Computed values

We ran DFT-PBEsol on cobalt (Co) (Fm3̄m, No. 225) and found that its energy with respect to the hexagonal close-packed structure is 23.25 meV per atom.